| Compound | System | Theory | Remark | Incremental reaction energy per added molecule (2.33 → 3.11 nm⁻², negative if exothermic) [eV] |
|---|---|---|---|---|
| unpassivated (110) face of rutile-structured SnO2 | ordered monolayer of the carboxylic acid C9H18O2 (R-COOH → RCOO* + H*, R = octyl, H* on a surface anion) | rev-vdW-DF2 | not checked against measurements; sensitive to the slab's thickness; a small difference, which magnifies errors | -2.5 |